First-principles data

Compound, Space group, Case, Method, Remark, net magnetization [μ_B/atom], measured
MoPF6, R-3, -, hybrid DFT (HSE06), -, 0.38, -
Fe3CoPd2Ni6, P4mm, "+1.5% biaxial strain in the (110) plane, other dimensions held", HSEsol, -, 1.46, -
CoRuCu16, C2/m, -, DFT (r2SCAN), -, 0.12, -
Fe5CoGa2, Pbam, -, BEEF-vdW, -, 1.64, -
Ti4Ir2Co, R-3m, -, TM, -, 0.13, -
VMn2Ge, P4/mmm, on the lattice of VMn2Si, PBEsol+SOC, -, 0.22, -
Rb4Ni7Sn2, R-3m, -, DFT-PBE, -, 0.00, -
LuNi5, P6/mmm, -, DFT (r2SCAN), -, 0.31, -
diiron silicide, P-3m1, +1.6% uniaxial strain along [0001], LDA+SOC, -, 0.64, -
epsilon-triiron nitride, -, spins parallel, hybrid DFT (HSE06), -, 2.26, Fe3N (P6322): saturation moment per atom = 1.51 μB (average per Fe atom)
TiRhCoGa, F-43m, -, EV93, not the ground state, 0.25, -
AgFeSnSe4, Imma, +1% biaxial strain in the (001) plane, HSEsol, -, 0.14, -
TaTiCoIn, P4mm, -, DFT (r2SCAN), -, 0.27, -
SnV2S5Te, P3m1, +1% biaxial strain in the (0001) plane, rev-vdW-DF2, -, 0.13, -
ZrMnPt2, I-4m2, spins parallel, DFT (r2SCAN), -, 0.97, -
YCu2O4, I41/a, "+3% biaxial strain in the (001) plane, other dimensions held", DFT-PBEsol, -, 0.12, -